Simulation summary

rhombohedral TaBiC2 (R3m) by PBE+D3(BJ) (remark: doubtful: the cell is unstable against strain in DFT) → elastic constant C11 203.8 GPa, elastic constant C12 84.12 GPa, elastic constant C13 17.21 GPa, elastic constant C33 53.35 GPa, elastic constant C44 -13.41 GPa
monoclinic Sn3Ge3N8 (C2) by PET-OMAD-S (machine-learned potential) → elastic Debye temperature 396.9 K
cubic BiLa4Sb3 (Pm-3m) by PBE+D3(BJ) → calculated band gap 0.00 eV
trigonal Nb4CS3 (P3m1) by r²SCAN → density 6.732 g/cm³, mean distance to the nearest neighbour 2.414 Å, lattice constant a 3.245 Å, lattice constant c 25.96 Å, mean distance from the S site to its 6 nearest neighbours 2.557 Å